Computed values

free-standing (101) slab of tetragonal (P42/nmc) Hf0.5Zr0.5O2 with 8 cation layers, indexed on a 3.6 × 3.6 × 5.2 Å cell, Hf and Zr in alternate planes, in-plane lattice relaxed, with areas as cut, bare
functional: one-shot HSE06 on r2SCAN+rVV10 orbitals and geometries
remark: this method missed its lab check; the k-mesh can miss a band edge
ionization energy from the bulk VBM at the surface with the higher vacuum level: 8.54 eV
depth of the bulk valence band maximum below the lower of the two surface vacuum levels: 8.29 eV